Simulation summary

crystal	symmetry	case	method	remark	result
CdAl2S3Se	P1	neutral Al interstitial, 35-atom cell, from the pure elements	r2SCAN+D4	doubtful: it includes the strain energy of another functional's geometry	energy of formation 3.06 eV
Li2Mn2TiSe6	P-31m	-	PBEsol+DMFT	-	calculated energy band gap 0.00 eV
SnTe<sub>2</sub> (10-10) surface	P-3m1, No. 164	11.1 Å thin film	rev-vdW-DF2	-	vacuum work function 4.72 eV
Al<sub>6</sub>CuRu	P2/m, No. 10	neutral copper vacancy, 32-atom host supercell, chemical potentials taken from the elemental phases	r²SCAN	-	energy of formation 0.86 eV
MgLiFrTe<sub>2</sub>	I-4m2, No. 119	-	HISS	-	calculated width of the largest electronic gap close to E<sub>F</sub> 3.467 eV; calculated E<sub>LUMO</sub> − E<sub>HOMO</sub> 3.467 eV
LiNbO2	P63/mmc	Pt substituting for Nb, 1 in 8	AM05	doubtful: it includes the strain energy of another functional's geometry	ΔE<sub>sub</sub> 6.31 eV
KClF<sub>6</sub> (11-20) surface	R-3, No. 148	11.2 Å thin film	GGA-PBEsol	-	surface energy 0.04 J m-2
NbGa	I41/amd	(101) surface, 10.7 Å film	DFT-LDA	doubtful: it includes the strain energy of another functional's geometry	surface energy 2.65 J m-2
Y6S3Te5Se	Cm	-	DFT-LDA	doubtful: it includes the strain energy of another functional's geometry	E<sub>mix</sub> (ref. Y<sub>2</sub>SSe<sub>2</sub> and Y<sub>2</sub>STe<sub>2</sub>, both R3m) 10.86 meV/atom
CdNa<sub>2</sub>GeO<sub>4</sub> (100) surface	I-4, No. 82	7.7 Å thin film	GGA-PBEsol	-	IP 6.13 eV
Mn<sub>6</sub>Ge<sub>2</sub>P	P-62m, No. 189	neutral manganese antisite on the germanium site, 27-atom host supercell, chemical potentials taken from the elemental phases	MACE-MPA-0 (machine-learned potential)	-	energy of formation 1.58 eV
Mo<sub>3</sub>W<sub>2</sub>Nb (010) surface	Cmmm, No. 65	14.2 Å thin film	HSE	-	average DOS within approximately ±0.2 eV of the Fermi level 0.773 states/eV per atom
CuSnSb	F-43m	Zn substituting for Cu, 1 in 8	WC	doubtful: it includes the strain energy of another functional's geometry	ΔE<sub>sub</sub> 0.34 eV
Mg4ZnIn5	P4/mmm	(110) surface, 4.5 Å film	HSE	-	calculated energy band gap 0.00 eV
ReZnF<sub>6</sub>	R-3, No. 148	aluminum-for-zinc substitution, 1/4 substitution	r²SCAN	-	calculated width of the largest electronic gap close to E<sub>F</sub> 1.803 eV; calculated E<sub>LUMO</sub> − E<sub>HOMO</sub> 0.000 eV
tetragonal NbYO<sub>4</sub>	-	antimony-for-yttrium substitution, 1/8 substitution	PET-OMAD-S+D3(BJ) (machine-learned potential)	doubtful: the cell's symmetry or starting geometry may have kept it from a lower structure	ΔE<sub>sub</sub> 7.11 eV